* interstitial Si near the interface of SiO2 on Si3N4, 2.3 Å into the amorphous Si3N4 from interface 1, bonded to 2 N at charge +2, bonded to 1 N + 3 Si at charge -2: TASK (remark: one site in one model; shallow levels aren't counted; includes a wider rearrangement of the stack; its rebonding leaves an atom further out short of a bond; the defect moves or rebonds away from this site) stable charge state at the VBM of amorphous Si3N4 2 e, stable defect charge for the Fermi level at the bottom of the conduction band of amorphous Si3N4 -2 e